## pyrite-type MgSe2 (Pa-3)
r2SCAN results
polycrystalline shear modulus in the Voigt-Reuss-Hill approximation: 34.03 GPa
Hill Young's modulus E_H: 84.78 GPa
C11: 100.2 GPa
C12: 33.30 GPa
C44: 34.43 GPa
highest Γ-point phonon frequency of the simulation cell: 272.8 cm-1

## monoclinic Sc2Si2Se7 (C2/m)
r2SCAN+rVV10 results
average electron effective mass: 0.32 m_0

## cubic Y-Ta-Al compound YTaAl4 (F-43m)
PET-MAD-S 1.6 (machine-learned potential) results
polycrystalline shear modulus in the Voigt-Reuss-Hill approximation: 77.72 GPa
Hill Young's modulus E_H: 188.1 GPa
C11: 217.8 GPa
C12: 53.25 GPa
C44: 74.84 GPa
polycrystalline Poisson's ratio ν (Hill average): 0.210

## tetragonal ordered IrIn0.5Ga0.5 (P4/mmm)
AM05 results
volume per atom: 15 Å3/atom

## orthorhombic ordered W0.25Mo0.75C (Pmm2)
LDA results
ΔE_f: -0.2 eV atom⁻¹

## C15b Laves phase MgCu4Sn, +2% isotropic strain within the (001) plane
HSE06 results
computed energy gap: 0.0 eV

## MgCd2Hg2Se5 (Imm2)
PBEsol results
bulk modulus: 51 GPa

## MnCr2SnO6 (R3)
r2SCAN results
volume per atom: 11 Å3/atom

## rhombohedral InSbTe3 (R3m)
rVV10 results
remark: without LO-TO splitting
highest phonon wavenumber at q = 0 (without LO–TO splitting): 149 cm-1

## hexagonal magnesium nitride Mg3N2 (P63/mmc)
SCAN results
volume per atom: 12 Å3/atom

## trigonal lead silver selenide PbAg2Se2 (P-3m1)
HSE06 results
computed energy gap: 0.9 eV

## α-PbO2-type GeO2 (Pbcn), [001]–[010] shear strain: +3.6%
HSE06 results
computed energy gap: 4.1 eV
experiment: unstrained GeO2 (rutile, P42/mnm): band gap 4.68 eV

## trigonal tantalum palladium phosphide TaPd2P2 (P-3m1)
PBEsol results
bulk modulus: 186 GPa

## monoclinic ordered InAlTe2.5S0.5 (Cm)
HSE06+D3(BJ) results
computed energy gap: 0.5 eV

## trigonal Ta2HfSi2C5 (P3m1)
LDA results
N(E) within ~0.2 eV of E_F: 0.302 states/eV per atom

## monoclinic YInGe2O7 (C2), -2% isotropic strain within the (001) plane
r2SCAN+rVV10+SOC results
computed direct band gap: 3.786 eV